First-principles data

| compound | symmetry | system | method | remark | result |
|---|---|---|---|---|---|
| BaAsF | C2/m | (010) surface plane, 8.9 Å thick layer | r²SCAN | - | electron affinity 2.1 eV |
| IrRh3 | Pm-3m | - | LDA | doubtful: it includes the strain energy of another functional's geometry | formation energy 0.0 eV per atom |
| Ge8SnSi | Cm | - | LAK | doubtful: it includes the strain energy of another functional's geometry | formation energy 0.1 eV per atom |
| Ge4Bi2TaNbO12 | P1 | - | rev-vdW-DF2 | - | mean distance to the nearest neighbour 2.029 Å; lattice constant a 5.464 Å; lattice constant b 6.833 Å; lattice constant c 9.495 Å; mean distance from Nb to its 6 nearest neighbours 2.013 Å; mean distance from Ta to its 6 nearest neighbours 2.014 Å |
| ScSbTe | Pnma | (010) surface plane, 4.0 Å thick layer | r²SCAN | - | mean distance to the nearest neighbour 2.851 Å; distance between the film's outermost nuclei 2.813 Å; shortest distance between two atoms 2.839 Å |
| Ga5Al2Sb7 | P1 | point defect Pb(Ga) (site 1 of 3), 1/10 substitution | LDA | - | calculated gap between filled and empty levels 0.000 eV |
| MgRuGa | - | thin film exposing the (100) face, thickness ≈ 10 Å, indices referred to the ordered cell | HSE | - | work function 4.2 eV |
| Y2HfRh2 | P4/mbm | neutral point defect V(Hf), 30-atom host supercell | AM05 | - | density of states within about 0.4 eV of the Fermi level 0.741 states/eV per atom |
| Ti2Nb2In | C2/m | (110) surface plane, 12.7 Å thick layer | HSE | - | work function 3.6 eV |
| KPbBi | P63mc | (10-10) surface plane, 4.0 Å thick layer | r²SCAN | - | ionization potential 4.2 eV |
| Pt7Cu2 | P-31m | point defect Ni(Cu), 1/6 substitution | r2SCAN+rVV10 | doubtful | net spin moment of the cell 2.116 μB |
| CrFe2Ni5 | I4/mmm | neutral point defect Fe(Cr), 32-atom simulation cell, with respect to the elemental phases | GGA-PBEsol | doubtful | formation energy -0.2 eV |
| Ti6SnGePt | P-6 | - | LDA | doubtful: it includes the strain energy of another functional's geometry | energy of mixing from Ti6Ge2Pt and Ti6Sn2Pt in the P-62m structure -5.596 meV/atom |
| AgBS2 | P21 | (100) surface plane, 13.0 Å thick layer | r²SCAN | doubtful: this method may have relaxed the cell to another structure than the given one | ionization potential 5.9 eV |
| CdCN2 | R-3m | point defect Ge(N), 6.25% Ge doping | r²SCAN | - | calculated widest gap near the Fermi level 1.170 eV; calculated gap between filled and empty levels 0.000 eV |
| Ir3RhCo4Al8 | P4/mmm | - | r²SCAN | doubtful | density of states within about 0.4 eV of the Fermi level 0.237 states/eV per atom; spin polarisation near the Fermi level 27.43 %; largest spin moment on one atom 0.842 μB; energy of mixing from RhCoAl2 and IrCoAl2 in the P4/mmm structure -5.671 meV/atom |